Q: What does transition-state theory on PBE0-D3(BJ)//ωB97M-V give for the gas-phase reaction WO(OtBu)4 → WO(OH)(OtBu)3 + Me2C=CH2 (remark: not checked against measurements)?
A: The lg(k∞/s⁻¹) at T = 200 °C is -6.4, the lg(k∞/s⁻¹) at T = 300 °C is -2.8 and the lg(k∞/s⁻¹) at T = 400 °C is -0.2.

Q: What does transition-state theory on r²SCAN-D4//PBE0-D3(BJ) give for the gas-phase reaction ZnH(NMe2) → ZnH2 + MeN=CH2 (remark: not checked against measurements)?
A: The lg(k∞/s⁻¹) at T = 200 °C is -4.1, the lg(k∞/s⁻¹) at T = 300 °C is -1.0 and the lg(k∞/s⁻¹) at T = 400 °C is 1.2.

Task: estimate the transition-state theory on PBE0-D3(BJ) result for the gas-phase reaction HfCl3(NEt2) → HfHCl3 + EtN=CHMe (remark: not checked against measurements; the saddle lies below the separated products).
Answer: lg(k∞/s⁻¹) at T = 200 °C -6.3, lg(k∞/s⁻¹) at T = 300 °C -2.8 and lg(k∞/s⁻¹) at T = 400 °C -0.4

Task: estimate the transition-state theory on ωB97M-V//PBE0-D3(BJ) result for the gas-phase reaction SiH3Cl → SiHCl + H2 (remark: not checked against measurements).
Answer: lg(k∞/s⁻¹) at T = 200 °C -15.0, lg(k∞/s⁻¹) at T = 300 °C -9.9 and lg(k∞/s⁻¹) at T = 400 °C -6.3

Task: estimate the transition-state theory on ωB97M(2)//PBE0-D3(BJ) result for the gas-phase reaction SiH3(NMe2) → SiH(NMe2) + H2 (remark: not checked against measurements).
Answer: lg(k∞/s⁻¹) at T = 200 °C -15.8, lg(k∞/s⁻¹) at T = 300 °C -10.6 and lg(k∞/s⁻¹) at T = 400 °C -7.0

Task: estimate the transition-state theory on r²SCAN-D4//PBE0-D3(BJ) result for the gas-phase reaction SnMe3(nBu) → SnHMe3 + C4H8 (C4H8: 1-butene) (remark: not checked against measurements).
Answer: lg(k∞/s⁻¹) at T = 200 °C -19.0, lg(k∞/s⁻¹) at T = 300 °C -13.3 and lg(k∞/s⁻¹) at T = 400 °C -9.3

Q: What does transition-state theory on PBE0-D3(BJ) give for the gas-phase reaction BH2(NEt2) → BH + HNEt2 (remark: not checked against measurements; the saddle lies below the separated products)?
A: The lg(k∞/s⁻¹) at T = 200 °C is -39.8, the lg(k∞/s⁻¹) at T = 300 °C is -29.7 and the lg(k∞/s⁻¹) at T = 400 °C is -22.6.

Task: estimate the transition-state theory on r²SCAN-D4//PBE0-D3(BJ) result for the gas-phase reaction Zn(iPr)2 → ZnH(iPr) + propene (remark: not checked against measurements).
Answer: lg(k∞/s⁻¹) at T = 200 °C -5.5, lg(k∞/s⁻¹) at T = 300 °C -2.2 and lg(k∞/s⁻¹) at T = 400 °C 0.1

Q: What does transition-state theory on CCSD(T)//PBE0-D3(BJ) give for the gas-phase reaction Hf(NHEt)(NMe2)3 → HfH(NMe2)3 + HN=CHMe (remark: not checked against measurements; the saddle lies below the separated products)?
A: The lg(k∞/s⁻¹) at T = 200 °C is -5.7, the lg(k∞/s⁻¹) at T = 300 °C is -2.4 and the lg(k∞/s⁻¹) at T = 400 °C is -0.1.

Q: What does transition-state theory on CCSD(T)//PBE0-D3(BJ) give for the gas-phase reaction ReO3(OiPr) → ReO3H + Me2CO (remark: not checked against measurements)?
A: The lg(k∞/s⁻¹) at T = 200 °C is -10.7, the lg(k∞/s⁻¹) at T = 300 °C is -6.6 and the lg(k∞/s⁻¹) at T = 400 °C is -3.7.

Task: estimate the transition-state theory on PBE0-D3(BJ) result for the gas-phase reaction SiH3Ph → SiH2 + C6H6 (remark: not checked against measurements).
Answer: lg(k∞/s⁻¹) at T = 200 °C -15.6, lg(k∞/s⁻¹) at T = 300 °C -10.5 and lg(k∞/s⁻¹) at T = 400 °C -6.8

Task: estimate the transition-state theory on CCSD(T)//PBE0-D3(BJ) result for the gas-phase reaction SeH(SMe) → Se + MeSH (remark: not checked against measurements; the saddle lies below the separated products; the products need a change of spin).
Answer: lg(k∞/s⁻¹) at T = 200 °C -3.7, lg(k∞/s⁻¹) at T = 300 °C -0.4 and lg(k∞/s⁻¹) at T = 400 °C 1.9